crystal & symmetry & system & method & remark & result \\
\hline
gaseous OsMe⁻ & - & triplet, anion of: methylosmium & PBE0-D3(BJ)//ωB97X-D3(BJ) & a ground state's spin is unsure & E_el(quintet) − E_el(triplet) 0.17 eV \\
amorphous Ga2O3 & - & Ga atom (with a share of the trapped electrons; neighbours O at 1.86, 1.90 and 1.98 Å; nearest metal Ga at 2.40 Å; 2.73 Å from the defect) at interstitial H (charge -1; as a hydroxyl; nearest metals Ga at 2.5 Å, Ga at 2.5 Å, Ga at 2.6 Å, Ga at 2.7 Å and Ga at 2.7 Å) & r2SCAN & a learned potential made the glass; metals trap two of the electrons, and in HSE06 such forms are almost never as stable as charge +1; includes a lasting rearrangement of the glass & change in s-orbital occupation in the atomic sphere relative to the same atom in the defect-free structure 0.12 \\
cubic HgY & Pm-3m & r²SCAN geometry & LAK & - & product of bulk resistivity and electron mean free path, ρ₀λ, for constant mean free path 12.5 ×10⁻¹⁶ Ω m² \\
gas-phase reaction SnCl3(iPr-amd) → SnCl3 + iPr-amd & - & iPr-amd: N,N'-diisopropylacetamidinato & PBE0-D3(BJ) & - & shortest Sn-N bond length to the leaving ligand in the reactant 2.122 angstrom; maximum Sn-N distance to the leaving ligand in the reactant 2.196 angstrom; total Wiberg-Mayer bond index to the leaving ligand 0.99; q_Bader(LG), reactant (LG = leaving group) -0.40 e; unrelaxed electronic dissociation energy 378 kJ mol⁻¹ \\
α-cristobalite SiO2(101) with 4.9 single silanols per nm² & - & band of the bend of OH bonded to Hf and Si (mixed with the bend of OH bonded to Si; motion of the slab's own bonds; the higher in wavenumber of 2 such; 2 modes per cell) at the reacting site before the step Hf-O-H* + HfCl4 → Hf-O-HfCl3* + HCl (earlier: HfCl4 binds at O-H and loses Cl as HCl, then H2O replaces the grafted group's Cl with OH, releasing HCl (three times)), 1.6 nm² cell & rev-vdW-DF2 & not checked against measurements & out-of-plane IR intensity per cell 18 km/mol \\
amorphous phase of In-Ga-Zn-O with 1:2:1 cation stoichiometry & - & Ga atom (neighbours O at 1.93, 1.94, 1.99 and 2.09 Å; nearest metal Zn at 2.90 Å; 1.97 Å from the defect) with the most spin in its sphere at an O vacancy (charge +1; the missing O was bonded to 1 In, 1 Ga and 1 Zn; nearest metals Ga at 2.0 Å, Zn at 2.0 Å, In at 2.9 Å, Ga at 3.1 Å and Ga at 3.2 Å) & r2SCAN & a learned potential made the glass; this form is never the stable one in HSE06 & s-like net spin within the atom's PAW radius 0.093 electrons; on-site p spin magnetisation within the PAW radius 0.101 electrons; d-projected spin population within the atomic PAW sphere 0.008 electrons \\
MFM capacitor at V = 0 (film: Pca21 Hf0.5Zr0.5O2 (001), both electrodes: Al (110)) & - & 8 cation planes thick, ordered alloy, fcc Al strained to fit the film, abrupt single-domain model, polarization counted from cubic fluorite, at the interface that the polarization points toward & r2SCAN+rVV10 & not checked against measurements; the electrode is strained by up to 6.9%; an electrode reconstructed & density of atomic contacts across the interface between film-side Hf and electrode-side Al 12.6 per nm²; minimum distance between Hf in the film and Al in the electrode 2.85 angstrom; mean interfacial bond length between film Hf and electrode Al 3.11 angstrom \\
α-aluminium oxide & R-3c & Cl replacing O neighboring an Al monovacancy, charge -1, spin 1/2, about C1 symmetry, nucleus: Al with 6 O at 1.85 to 1.97 Å, 4.0 Å from the atom with the most spin & PBEsol on HSE06 geometries & the isotropic part lacks core polarization & a_iso(²⁷Al) 4.61 MHz; ²⁷Al dipolar hyperfine coupling b (A_∥ = a_iso + 2b) 1.63 MHz \\